At the LDA level, Sn-alloyed CaTiO3 perovskite with 5 Sn on the Ti sublattice per 8 formula units (single SQS, relaxed to zero stress) (remark: not checked against measurements) shows a formation energy relative to 0.375 perovskite CaTiO3 + 0.625 perovskite CaSnO3 of 39.8 meV per formula unit.